Q: What does r2SCAN+rVV10 give for GeBi2Po4 [R-3m]?
A: The density of states effective mass for electrons is 0.094 mₑ, the conduction-band effective DOS at 300 K is 7.2e+17 per cm³, the energy separation to the next conduction band is 0.38 eV, the hole effective mass is 0.11 mₑ, the effective hole mass for density of states calculations is 0.15 mₑ and the Nv at 300 K is 1.5e+18 per cm³.

Task: estimate the r2SCAN result for the strontium bismuth zirconium oxide SrBi2ZrO6 [R3].
Answer: density of states effective mass for electrons 2.9 mₑ, conduction-band effective DOS at 300 K 1.2e+20 per cm³, energy separation to the next conduction band 0.40 eV, hole effective mass 7.8 mₑ, effective hole mass for density of states calculations 16 mₑ and Nv at 300 K 1.7e+21 per cm³

Task: estimate the r2SCAN result for the dysprosium iridium oxide Dy6IrO12 [R-3].
Answer: density of states effective mass for electrons 13 mₑ, conduction-band effective DOS at 300 K 1.1e+21 per cm³, energy of the next same-spin conduction band above the lowest conduction band 0.01 eV, hole effective mass 4.6 mₑ, effective hole mass for density of states calculations 4.8 mₑ and Nv at 300 K 2.6e+20 per cm³

Q: What does r2SCAN give for Ag2Si2O5 [Pbcn]?
A: The density of states effective mass for electrons is 0.63 mₑ, the conduction-band effective DOS at 300 K is 1.3e+19 per cm³, the energy separation to the next conduction band is 0.22 eV, the hole effective mass is 3.8 mₑ, the effective hole mass for density of states calculations is 5.2 mₑ and the Nv at 300 K is 3e+20 per cm³.

Task: estimate the r2SCAN result for the potassium scandium plutonium oxide K2ScPuO6 [Fm-3m].
Answer: density of states effective mass for electrons 17 mₑ, conduction-band effective DOS at 300 K 1.8e+21 per cm³, energy of the next same-spin conduction band above the lowest conduction band 0.00 eV, hole effective mass 6.5 mₑ, effective hole mass for density of states calculations 27 mₑ and Nv at 300 K 3.5e+21 per cm³

Task: estimate the r2SCAN result for Y2InSbO7 [Imma].
Answer: density of states effective mass for electrons 0.39 mₑ, conduction-band effective DOS at 300 K 6e+18 per cm³, energy separation to the next conduction band 1.68 eV, hole effective mass 1.3 mₑ, effective hole mass for density of states calculations 1.6 mₑ and Nv at 300 K 5.1e+19 per cm³

Q: What does r2SCAN+rVV10 give for Sr3Ga2Sb4 [C2/c]?
A: The density of states effective mass for electrons is 0.62 mₑ, the conduction-band effective DOS at 300 K is 1.2e+19 per cm³, the energy separation to the next conduction band is 0.14 eV, the hole effective mass is 0.26 mₑ, the effective hole mass for density of states calculations is 0.28 mₑ and the Nv at 300 K is 3.8e+18 per cm³.

Q: What does r2SCAN+rVV10 give for Li2InGaSe4 [I-4]?
A: The density of states effective mass for electrons is 0.26 mₑ, the conduction-band effective DOS at 300 K is 3.4e+18 per cm³, the energy separation to the next conduction band is 0.99 eV, the hole effective mass is 0.92 mₑ, the effective hole mass for density of states calculations is 1.1 mₑ and the Nv at 300 K is 2.7e+19 per cm³.